| compound | space group | case | theory | remark | result |
|---|---|---|---|---|---|
| amorphous oxide of In and Ga in the atomic ratio 3:1 | - | O atom (bonded to 3 In at 2.08 to 2.12 Å), defect-free, quenched sample 5 | r2SCAN with semicore states | such values missed their lab check; a learned potential made the glass | electric quadrupole coupling constant C_Q of the O-17 nucleus 3.98 MHz |
| α-Al2O3 | R-3c | Mo on Al's site, net spin 0 μB at charge +3 and 1 μB at charge +2 | hybrid DFT (HSE06) | such energies were too low in their lab check | vertical emission energy for radiative electron capture at charge state +3 5.46 eV; vertical optical ionization energy, electron to the conduction band, initial charge state +2 7.85 eV; vertical emission energy for radiative hole capture at charge state +2 0.26 eV; Franck-Condon photoionization energy for hole release from charge +3 2.66 eV |
| gas-phase oxidative addition Ru(chd)(CO)2 + GeH4 → RuH(GeH3)(chd)(CO)2 | - | chd: 1,3-cyclohexadiene | collision theory for hard spheres 5 Å across | not checked against measurements; no saddle was found, and the real rate may be far lower; may be far slower at low pressure | log10 of the upper-bound bimolecular rate constant in cm³/(molecule·s) at 100 °C (high-pressure limit) -9.5; log10 of the upper-bound bimolecular rate constant in cm³/(molecule·s) at 200 °C (high-pressure limit) -9.5; log10 of the upper-bound bimolecular rate constant in cm³/(molecule·s) at 300 °C (high-pressure limit) -9.4; log10 of the upper-bound bimolecular rate constant in cm³/(molecule·s) at 400 °C (high-pressure limit) -9.4 |
| Nb4 cluster adsorbed on clean TiC(100) | - | lowest form found, unreacted with the surface | r2SCAN+rVV10 | this method missed its lab check | energy gain per atom on clustering of isolated adatoms (positive if clustering is favorable) 1.01 eV; energy per atom relative to the bulk metal 1.21 eV; cohesive energy per atom of the adsorbed cluster, including its bonding to the surface, vs. free atoms (positive = bound) 5.55 eV; fragmentation energy into adsorbed clusters of 2 and 2 atoms 2.52 eV |
| α-cristobalite SiO2(101) slab bearing 4.9 single silanols (≡Si-OH) per square nanometer of surface | - | band of the C-C stretch of CH bonded to two C and Ru (the lower in wavenumber of 2 such; one mode per cell) at the reacting site after the step O-H* + RuCpEt(CO)2 → O-Ru(C5H5)(CO)2* + C2H6, 1.6 nm² cell | DFT (PBEsol) | the product may have lower forms | mean internuclear distance r of the bonds taking part in the stretch 1.430 angstrom |
| pristine C54 TiSi2(001) | - | Si atom (bonded to 2 H, and to 2 Si and Ti of the surface) of intact adsorbed SiH2, coverage 0.64 per nm² | PBEsol ΔSCF on r2SCAN+rVV10 geometries | its lab check passed, but had no case like this; the thin slab distorts; the surface is metastable, as it has a lower form | EB(Si 2p3/2) (EF = 0, calibrated to one experimental line) 99.81 eV; Si 2p3/2 CLS relative to the substrate component 0.66 eV |
| first transition state for Al–O bond cleavage in AlCl2(H2O)-OAl(OH)2(H2O) (Al2O3 cluster model) by HF in water | - | 3 further explicit waters, etchant at 1 mol/L, a path on which the metal first binds the new group; at this point: Al-F forms | B3LYP-D4/C-PCM | - | Al–O distance to the leaving group 1.798 angstrom; imaginary frequency magnitude 128 cm⁻¹; incipient Al–F bond length 2.578 angstrom; angle between the forming bond and the leaving-group bond 78 degrees |
| scission of surface-bound Hf(NH3)Br3 into surface-bound HfBr3 and NH3 on the Hf/N termination of HfN(100) | - | - | r2SCAN+rVV10//rev-vdW-DF2 | this method puts whole depositions too far uphill | surface reaction energy ΔE, each adsorbate in its own cell 0.04 eV |
| Te-doped GaAlAs2 (P-4m2, 3.12% of As sites substituted, 6.8×10²⁰ cm⁻³) | - | ordered alloy, periodic array of neutral dopants, at the undoped r2SCAN lattice, no spin-orbit coupling | HSE06 on r2SCAN geometries | this method missed its lab check | conductivity effective mass along c (pristine host, rigid-band model, same electron density) 0.368 m_0; optical effective mass for E ⊥ c (pure host, rigid bands, equal electron count) 0.307 m_0 |
| transition state in the aqueous cleavage of the Ge-Ge bond of GeH2(GeH3)-GeH3 (a cluster model of germanium) by HF | - | 6 further explicit waters, etchant at 1 mol/L, direct path with no adduct; at this point: Ge-F forms, Ge-Ge breaks and H transfer | B3LYP-D4/C-PCM | - | distance between the central Ge and the leaving Ge 3.475 angstrom; imaginary frequency magnitude 925 cm⁻¹; incipient Ge–F bond length 1.852 angstrom; angle between the forming bond and the leaving-group bond 172 degrees |
| O vacancy with 2 added H atoms near the monoclinic HfO2(001)/amorphous SiO2 interface | - | 2.0 Å into the amorphous SiO2 from interface 1 | TASK | one site in one model; shallow levels aren't counted; the passivant doesn't stay bonded at the defect | thermodynamically stable charge state at EF = E_VBM of monoclinic HfO2 4 e; stable charge state for a Fermi level at the conduction band bottom of monoclinic HfO2 0.00 e |
| gas-phase reaction AlMeCl2 + HF → AlMeFCl + HCl | - | - | transition-state theory on PBE0-D3(BJ) | not checked against measurements; the saddle lies below the separated products; the reactants first form a complex; the barrier from the reactants' complex may be much higher | log10 of the pseudo-first-order rate constant in s⁻¹ at 100 Pa of co-reactant and 300 °C 6.2; log10 of the pseudo-first-order rate constant in s⁻¹ at 100 Pa of co-reactant and 400 °C 5.7 |
| Nb dissolved interstitially in amorphous silicon nitride SiN:H with 20% H | - | charge +2, Fermi level at mid-gap, mean over cells' lowest sites | r2SCAN+rVV10 on r2SCAN geometries | not checked against measurements; the glass is a bond-switching model | insertion energy relative to bulk Nb 2.33 eV; formation energy with μ_Nb set to the energy of an isolated Nb atom -4.44 eV |
| F-terminated Si(100)-(2×1) (one F per dimer atom) | - | N atom (in C6H18N3Ti; bonded to 2 C and Ti; one of 3 alike) of reacted Ti(NMe2)4 (split into C6H18FN3Ti (with F from the slab, with no bond to the surface) and C2H6N (on Si)), coverage 0.85 per nm² | r2SCAN ΔSCF on r2SCAN+rVV10 geometries | not checked against measurements; other products may be lower | N 1s CLS vs. N bonded to 2 C and Ti in gaseous tetrakis(dimethylamido)titanium(IV) 0.88 eV; initial-state part of the N 1s shift (relative to N bonded to 2 C and Ti in gaseous Ti(NMe2)4) 1.81 eV; final-state (screening) part of the N 1s shift (relative to N bonded to 2 C and Ti in gaseous Ti(NMe2)4) -0.93 eV |
| GaAlSb2 | P-4m2 | Ag on Al's site, an ordered alloy | r2SCAN+rVV10 | - | Ag–Sb nearest-neighbour bond length for charge -1 2.66 angstrom; displacement of Ag from the lattice site in charge state -1 0.02 angstrom; Ag–Sb nearest-neighbour bond length for charge -2 2.66 angstrom; displacement of Ag from the lattice site in charge state -2 0.02 angstrom |
| the reaction SiH3CH3* → SiH2CH3* + H* on Si-terminated tetragonal MoSi2(112) precovered with 6.5 Br per nm² | - | 1.24 nm² cell | RPBE//rev-vdW-DF2 | the layer has a lower arrangement that the search missed; the surface itself rearranges; the layer rearranges into a higher form than its reference, and a lower one may exist; it binds differently on the clean surface | change in transition-state energy from the clean surface, with both energies relative to the gas 1.57 eV |